First-principles data

hybrid DFT (HSE06) run on AgCO2 (P21/c) finished: calculated E_g = 4.0 eV